At the DFT-PBEsol level, the francium cesium rhodium fluoride FrCsRhF5 in Pmmm (remark: doubtful: the cell and its end members may not have kept one structure) shows a ΔE_mix vs. P4/mmm Fr2RhF5 and P4/mmm Cs2RhF5 of 0.028 meV atom⁻¹.